Mn-Au-Cd compound MnAu6Cd2 in C2/m, no. 12 by GGA-PBEsol (remark: not the ground state) -> magnetization M 0.46 Bohr magnetons per atom
double perovskite Ca2OsInO6, neutral O vacancy (VO) (next to 1 Os), 40-atom cell, from the pure elements by HSE (remark: not the ground state; doubtful: it includes the strain energy of another functional's geometry) -> formation energy 4.53 eV
PtPd3Te8 (platinum palladium telluride) in C2/m, no. 12, P replacing Te (PTe) (site 2 of 3), 1 in 24 by HSE -> ΔE_sub 0.76 eV
HfTa2Nb5N8 (hafnium tantalum niobium nitride) in P1, no. 1, neutral N vacancy (VN) (site 7 of 8), 32-atom cell by SCAN+rVV10 -> average DOS within approximately ±0.4 eV of the Fermi level 0.359 states/eV per atom
GeS2 in Fdd2, no. 43, (1 0 0) face, 6.4 Å film by HSE -> electron affinity χ 3.86 eV
Ir3Ni7 in C2/m, neutral H interstitial, 30-atom cell by r²SCAN -> average DOS within approximately ±0.4 eV of the Fermi level 1.512 states/eV per atom
Ba2ZrRhO6 in Fm-3m, Nb substituting for Zr, 1 in 4 by HSE -> net spin magnetisation per cell 2.997 μ_B, largest atomic spin magnetic moment 0.601 μ_B
Rb3TlLa2In2O8 in C2/m, no. 12 by r²SCAN -> direction-averaged hole mass m_h (harmonic mean) 0.898 m_e
La6C2BiSb in Fm-3m, no. 225 by r²SCAN -> cell volume per atom 28.2 Å3/atom
ErAgTe2 (erbium silver telluride) in P-42_1m, no. 113, (1 0 0) face, 3.5 Å film by HSE (remark: doubtful) -> electron affinity χ 4.22 eV
Zr-Pd-Au compound Zr2Pd2Au in Cmcm, no. 63, (0 0 1) face, 7.3 Å film by BEEF-vdW -> average DOS within approximately ±0.2 eV of the Fermi level 0.823 states/eV per atom
BaPdO3 (barium palladium oxide) in P6_3mc, no. 186 by GGA-PBEsol -> conduction-band effective mass 1.50 m_e
Ti6CoS2 (titanium cobalt sulfide) in P-62m, no. 189, (10-10) face, 11.6 Å film by r²SCAN -> magnetization M 0.21 Bohr magnetons per atom
Ba2Pt6GaAs (barium platinum gallium arsenide) in R-3m, no. 166 by BEEF-vdW (remark: doubtful: it includes the strain energy of another functional's geometry) -> ΔE_f -0.68 eV per atom
Au-Ag compound Au5Ag4 in I4/mmm, no. 139, (1 0 0) face, 13.0 Å film by HSE -> computed band-gap energy 0.00 eV
MoP in Pnma by optPBE-vdW -> average DOS within approximately ±0.4 eV of the Fermi level 0.621 states/eV per atom
ordered Ba0.5Sr1.5Si3 in Amm2, no. 38 by r²SCAN -> volumetric mass density 3.719 g/cm³, average nearest-neighbor distance 2.768 angstrom, a-axis lattice constant 4.028 angstrom, lattice constant b 4.904 angstrom, lattice constant c 25.71 angstrom, average distance d_avg from Sr to the 7 nearest atoms 3.309 angstrom
Pt2Al3 in P-3m1 by HISS -> average DOS within approximately ±0.4 eV of the Fermi level 0.156 states/eV per atom
Ti-Ru-Pd compound Ti8Ru3Pd in P4/mmm, no. 123, neutral Ti vacancy (VTi) (site 3 of 4), 48-atom cell, from the pure elements by GGA-PBEsol -> formation energy 3.57 eV
Ga2AlAsSe3 in Cm, no. 8, (0 1 0) face, 3.9 Å film by GGA-PBEsol -> electron affinity χ 3.53 eV
Mg-Zn-Sn compound Mg3Zn2Sn in P4/mmm, no. 123 by vdW-DF3-opt1 (remark: doubtful) -> average DOS within approximately ±0.4 eV of the Fermi level 0.337 states/eV per atom
ScSbO4 in I4_1md, no. 109, neutral Sc vacancy (VSc), 24-atom cell by HSE (remark: doubtful) -> computed largest energy gap near the Fermi level 1.303 eV
Co-Pt-Ni compound CoPtNi3 in I4mm, no. 107 by EAM (force field) (remark: without LO-TO splitting) -> highest-frequency Γ mode without LO–TO splitting 297 cm^-1
Y6ScAlN8 (yttrium scandium aluminum nitride) in R-3m, no. 166, neutral Y vacancy (VY) (site 3 of 3), 48-atom cell, from the pure elements by GGA-PBEsol (remark: doubtful) -> formation energy 8.56 eV
Ga6PAs5 in Pm, no. 6, Zn replacing Ga (ZnGa) (site 3 of 6), 1 in 12 by r²SCAN -> computed largest energy gap near the Fermi level 1.097 eV, computed electronic gap between occupied and empty levels 0.000 eV
Mn-Fe-Co-Ni compound MnFe5CoNi in Immm, no. 71, neutral Ni-on-Co antisite (NiCo), 32-atom cell by optPBE-vdW -> average DOS within approximately ±0.4 eV of the Fermi level 1.191 states/eV per atom, spin polarization near the Fermi level -14.32 %, net spin magnetisation per cell 67.35 μ_B, largest atomic spin magnetic moment 2.526 μ_B
Sc-Hf-Al compound Sc3HfAl8 in R3m, no. 160, Y replacing Sc (YSc) (next to 12 Al, 1 Hf and 3 Sc), 1 in 12 by HSEsol -> average DOS within approximately ±0.4 eV of the Fermi level 0.364 states/eV per atom
Sr6As3P in Cm by N12 (remark: doubtful: it includes the strain energy of another functional's geometry) -> ΔE_f -0.84 eV per atom
Sr2Sc2O5 (strontium scandium oxide) in C2/m, no. 12, (1 1 0) face, 7.7 Å film by HSE -> computed smallest direct gap 3.942 eV
Hf-Ru-Al compound Hf6RuAl2 in P-62m, no. 189, neutral Hf vacancy (VHf) (13-fold site), 27-atom cell by GGA-PBEsol -> average DOS within approximately ±0.4 eV of the Fermi level 0.957 states/eV per atom
Zr-Ni-Al compound ZrNi5Al4 in P4/mmm, no. 123, (1 1 0) face, 8.2 Å film by PET-OMat-S (machine-learned potential) -> surface energy 1.51 J m-2
Ga4Al2P3Sb3 in P3m1, no. 156, neutral Ga-on-Al antisite (GaAl) (next to 3 P and 1 Sb), 36-atom cell by r²SCAN -> average outward displacement of the defect's nearest neighbors 0.003 angstrom, largest atomic shift in the host crystal 0.014 angstrom